Computed values

crystal; case; method; remark; result
ZrO2 (polar orthorhombic Pca2₁) doped with Nd on 12.5% of the cation sublattice and charge-balanced by vacancies on 3.12% of O sites; stress-free, one Zr28Nd4O62 SQS, monodomain, 1 = long axis, 3 = polarization direction with fluorite as the nonpolar reference; r²SCAN; "not checked against measurements; the polar phase is strongly distorted"; "33 component of the piezoelectric stress tensor e -0.01 C/m2; 31 component of the piezoelectric stress tensor e -0.23 C/m2; 32 component of the piezoelectric stress tensor e -0.63 C/m2; 15 component of the piezoelectric stress tensor e 0.16 C/m2; 24 component of the piezoelectric stress tensor e 0.85 C/m2"
amorphous In-Ga-Zn-O (In:Ga:Zn = 2:2:1); O atom (bonded to 3 In and 1 Ga at 1.94 to 2.36 Å), melt-quench model no. 1, without defects; LAK on r2SCAN geometries; "such values missed their lab check; a learned potential made the glass"; C_Q (e²qQ/h) of ¹⁷O 2.72 MHz